DFT (r2SCAN) gives vacancy-assisted Mn migration in Mo2N (I4_1/amd) (on Mo's site, paired with a vacancy of Mo) a Bader charge on Mn in the most stable configuration of 0.89 e, a magnetic moment of the manganese atom in the minimum-energy configuration of 3.67 Bohr magnetons, a relaxation volume Ω_rel of the lowest-energy state of -3.1 Å3 and a shortest Mn-N distance in the lowest-energy state of 2.06 angstrom.
r2SCAN+rVV10 predicts that isolated Mn atom on substrate-free 1H-MoTe2 single layer with a through-thickness Te divacancy, one Te atom missing from each face at the same lateral site (where it lands) has a Bader effective charge of Mn, positive for electron loss of 0.57 e, a m_Hirshfeld(Mn) of 4.20 Bohr magnetons, a N↑ − N↓ of 3 Bohr magnetons and a d_min(Mn–Mo) of 2.54 angstrom.
r2SCAN+rVV10 gives Mn adatom on pristine freestanding monolayer h-BN (where it lands) a Bader effective charge of Mn, positive for electron loss of 0.05 e, a m_Hirshfeld(Mn) of 5.01 Bohr magnetons, a N↑ − N↓ of 5 Bohr magnetons, a d_min(Mn–B) of 3.72 angstrom and a d_min(Mn–N) of 3.73 angstrom.
r2SCAN+rVV10 predicts that one Mn atom on free-standing pristine monolayer 1H-WSe2 (where it lands) has a Bader effective charge of Mn, positive for electron loss of 0.64 e, a m_Hirshfeld(Mn) of 5.28 Bohr magnetons, a N↑ − N↓ of 5 Bohr magnetons and a d_min(Mn–Se) of 2.64 angstrom.